r²SCAN predicts that Bi2AlGa2InSb2 (space group Pmm2) has an energy of formation of -0.13 eV/atom. r²SCAN gives Li3NbO4 (lithium orthoniobate) (space group I-43m) an energy of formation of -2.63 eV/atom. r²SCAN+rVV10 predicts that Sn2BaTe2Se (space group I4/mmm) has an energy of formation of -0.94 eV/atom. r²SCAN+rVV10 gives CrSbSe4 (space group C2/m) an energy of formation of -0.47 eV/atom. r²SCAN predicts that WYBaKO6 (space group P4/nmm) has an energy of formation of -3.01 eV/atom. HSE predicts that BeMgSe2 (space group I-42d) has an energy of formation of -1.13 eV/atom. r²SCAN predicts that CaAl2C2 (space group P-3m1) has an energy of formation of -0.36 eV/atom. r²SCAN gives Sc2TiO5 (space group Cm) an energy of formation of -3.56 eV/atom. r²SCAN predicts that CaC5 (space group Cmmm) has an energy of formation of -0.02 eV/atom. r²SCAN+rVV10 predicts that ordered In0.8Al0.2 (space group I4/m) has an energy of formation of 0.11 eV/atom. r²SCAN predicts that Hf4Sr3BaGe4O20 (space group P2) has an energy of formation of -3.01 eV/atom. HSE06+D3 gives AlTeBr (space group Pbca) an energy of formation of -0.79 eV/atom.